Simulation summary

YMnTeO6 (space group C2/c, #15) by r2SCAN+U => electron effective mass 16.00 m_e
Na4TlF5 (space group C2/m, #12) by r2SCAN => electron effective mass 0.63 m_e
(H3O)(H2)Cl·2H2O (space group Cc) by r2SCAN+rVV10 => electron effective mass 1.10 m_e
Cs3Rb2InBr6 (space group C2/m, #12) by r2SCAN+rVV10 => electron effective mass 0.70 m_e